Calculated properties

Calculations on the AlBr/Mo(111) adsorption system with rev-vdW-DF2 (remark: some starts fell apart, so it may be short-lived) yield a zero-point energy change on adsorption of 0.04 eV, a net Bader charge on the adsorbate of 0.05 e, a work function change on adsorption (one adsorbate per 1.2 nm²) of 0.20 eV and a highest harmonic wavenumber of the adsorbate of 293 cm-1.